At the rev-vdW-DF2 level, the dissociation of adsorbed AlO into adsorbed Al and O on Ru(0001) (remark: this method missed its lab check) shows an activation energy from the adsorbed reactant of 0.37 eV.
According to RPBE//rev-vdW-DF2, the dissociation of adsorbed MoOCl4 into adsorbed MoOCl3 and Cl on Mo(321) (remark: it probably has a faster way to split; further bonds break past the saddle) has an activation energy from the adsorbed reactant of 0.05 eV and an apparent activation energy relative to the gas-phase reactant of -4.60 eV.
At the r²SCAN+rVV10//rev-vdW-DF2 level, the dissociation of adsorbed AlCl2 into adsorbed AlCl and Cl on Rh(111) (remark: the same calculation in rev-vdW-DF2 missed its lab check; the slab's lower magnetic state isn't used) shows an activation energy from the adsorbed reactant of 0.17 eV.
According to optB88-vdW//rev-vdW-DF2, the dissociation of adsorbed CF2O into adsorbed CFO and F on Ir(111) (remark: the same calculation in rev-vdW-DF2 missed its lab check) has an activation energy from the adsorbed reactant of 0.06 eV and an apparent activation energy relative to the gas-phase reactant of -0.43 eV.
At the r²SCAN+rVV10//rev-vdW-DF2 level, the splitting of adsorbed HCHO into adsorbed HCO and one hydrogen adatom on the silicon-terminated (10-11) plane of hexagonal MoSi2 (remark: the same calculation in rev-vdW-DF2 missed its lab check) shows an activation energy from the adsorbed reactant of 1.09 eV and an apparent activation energy relative to the gas-phase reactant of -1.12 eV.
At the optB88-vdW//rev-vdW-DF2 level, the dissociation of adsorbed TiF3 into adsorbed TiF2 and F on the N/Ti-terminated TiN(100) surface (remark: the same calculation in rev-vdW-DF2 missed its lab check) shows an activation energy from the adsorbed reactant of 1.34 eV.
At the optB88-vdW//rev-vdW-DF2 level, the reaction Ta((CH3)3CN)(NH3)* → Ta((CH3)3CN)* + NH3* on N-terminated ε-TaN(10-11) (remark: the same calculation in rev-vdW-DF2 missed its lab check; the barrier may be too low, as DFT didn't follow the whole path) shows an activation energy from the adsorbed reactant of 0.60 eV.
At the r²SCAN+rVV10//rev-vdW-DF2 level, SiCl2CH2CHCH2* → CH2CHCH2* + SiCl2* on Ni/Si-terminated NiSi(111) (remark: the same calculation in rev-vdW-DF2 missed its lab check; the saddle has no imaginary mode on a rigid slab) shows an activation energy from the adsorbed reactant of 1.38 eV.
At the r²SCAN+rVV10//rev-vdW-DF2 level, the reaction Mo(Cp)* → Mo(cyclo[CCHCHCHCH])* + H* on Mo/N-terminated β-Mo2N(001) (remark: the same calculation in rev-vdW-DF2 missed its lab check) shows an activation energy from the adsorbed reactant of 0.78 eV.